Computed values

We ran GGA-PBE on Ce<sub>2</sub>Sn<sub>9</sub>As<sub>9</sub> (R-3m) and found that its ΔH<sub>f</sub> is -0.31 eV per atom.